Computed values

Task: estimate the r2SCAN+rVV10 result for the etch step (*O)3Ti(OH) + HF(g) + H2O(g) → (*O)3TiF + H2O(g) + H2O(g) (HF replacing OH, with H2O as the proton's relay; Ti in place of the reacting Si atom) on α-cristobalite SiO2(101) with 4.9 single silanols per nm² (1.63 nm² cell) (remark: the saddle covers only a later part of the step).
Answer: change in outward dipole moment per cell from the initial surface to the transition state -0.03 e Å

Task: estimate the r2SCAN+rVV10 result for the etch step (*Si)GeHF2 + HCl(g) → *SiH + GeHClF2(g) (HCl breaking the last Ge-Si back bond) on H-terminated Si(111) (one H per surface Si atom) (1.15 nm² supercell).
Answer: change in outward dipole moment per cell from the initial surface to the transition state -0.05 e Å, charge q on the reacting Si at the TS geometry by Hirshfeld partitioning 0.05 e, charge q on the reacting Ge at the TS geometry by Hirshfeld partitioning 0.47 e, charge q on the reacting Cl at the TS geometry by Hirshfeld partitioning -0.17 e, charge q on the reacting H at the TS geometry by Hirshfeld partitioning -0.01 e and post-reaction outward dipole of the simulation cell minus that of the pre-reaction surface (any gas-phase product excluded) 0.28 e Å